Calculated properties

We ran r2SCAN+rVV10 on orthorhombic Ba₂Pd₂Bi in Immm, #71 and found that its electrons per atom (filled shells, Ba 5p) is 6.0, its band centre from the Fermi level (filled shells, Ba 5p) is -13.75 eV, its electrons per atom (filled shells, Pd 4d) is 9.6, its band centre from the Fermi level (filled shells, Pd 4d) is -2.52 eV, its electrons per atom (filled shells, Bi 6s) is 1.8 and its band centre from the Fermi level (filled shells, Bi 6s) is -10.69 eV.
We ran DFT (r2SCAN) on tetragonal La₄Ag₃Si in P4/mmm, #123 and found that its plasma frequency is 3.10 eV, its rms Fermi velocity is 3.56 ×10⁵ m/s, its resistivity times mean free path is 20.1 ×10⁻¹⁶ Ω m², its lowest plasma frequency is 2.22 eV, its highest plasma frequency is 3.46 eV and its resistivity times mean free path along best axis is 16.7 ×10⁻¹⁶ Ω m².
When monoclinic FrF₄ in P2₁/c, #14 is calculated with DFT (r2SCAN), the nearest neighbours (F–F) is 1.48 Å and the nearest neighbours (Fr–F) is 2.99 Å.
When monoclinic SrCoC in P2₁/c, #14 is calculated with DFT (r2SCAN), the mean Bader charge (Sr) is 1.29 e, the mean Bader charge (Co) is -0.01 e and the mean Bader charge (C) is -1.28 e.
We ran DFT (r2SCAN) on orthorhombic Y₂Ni₂Au in Cmmm, #65 and found that its calculated band gap with spin-orbit coupling is 0.00 eV.
We ran r2SCAN+U on Cd2Cr3O8 in P-1 and found that its volume is 11.5 Å³/atom.
When CaPd2 in P63/mmc is calculated with DFT (r2SCAN), the states at the Fermi level per eV per atom of its element (Ca 3d) is 0.12 and the states at the Fermi level per eV per atom of its element (Pd 4d) is 0.25.
We ran DFT (r2SCAN) on orthorhombic Yb₂CuGe₆ in Amm2, #38 and found that its interband ε2 (0.5 eV) is 103, its interband ε2 (0.75 eV) is 75, its interband ε2 (1 eV) is 46, its interband ε2 (1.25 eV) is 31, its interband ε2 (1.5 eV) is 29 and its interband ε2 (2 eV) is 20.